Simulation summary

| Crystal | Space group | Theory | Computed band gap [eV] | expt. |
|---|---|---|---|---|
| HfGeO₄ | I4₁/amd | HSE06 hybrid DFT | 6.19 | - |
| SnCu₄P₁₀ | R3m | HSE06 hybrid DFT | 1.04 | - |
| Ag₃SrF₆ | Cmmm | HSE06 hybrid DFT | 1.43 | - |
| cubic BaZrO3 | Pm-3m | HSE06 hybrid DFT | 4.71 | band gap = 5.3 eV (cubic perovskite) |